r2SCAN gives Ba3InN in C2/m an atomic volume of 36.3 Å³ per atom.
r2SCAN gives triclinic Cu2ZnSiSeS3 in P1, #1 an atomic volume of 18.7 Å³ per atom.